DFT results

At the DFT (LDA) level, BeAg2SnS4 in No. 82 shows a directionally averaged hole effective mass (harmonic mean) of 0.441 m₀.